First-principles data

At the DFT (r2SCAN) level, Ga₂Al₂BAs₅ (P1) (53% unlike-species pairs, P1 ordering) shows an energy relative to the Cm order with 58% unlike pairs of 0.168 meV/atom.
At the PET-OMAD-S (machine-learned potential) level, ordered Hg₀.₅Zn₀.₅Se (Pm) shows an energy relative to the Cm order with 58% unlike pairs of 3.413 meV/atom.
At the HSEsol level, Zn3Hg5Se4Te4 (P3m1) (Cm order with 50% unlike pairs) (remark: doubtful: it includes the strain energy of another functional's geometry) shows an energy relative to the Cm order with 58% unlike pairs of -7.438 meV/atom.
At the DFT (LDA) level, Nb4Se3S5 (P3m1) (remark: doubtful: it includes the strain energy of another functional's geometry) shows an energy relative to the Cm order with 58% unlike pairs of 1.130 meV/atom.
At the DFT-PBEsol level, NaLi₃PtO₄ (P1) (38% unlike-species pairs, Cm ordering) shows an energy relative to the Cm order with 58% unlike pairs of 80.91 meV/atom.